Computed values

AlCo3Cu (P2/m) | vdW-DF (remark: doubtful: it includes the strain energy of another functional's geometry) | alloy formation enthalpy from the R-3m parent compounds Cu4Al and Co4Al 59.67 meV per atom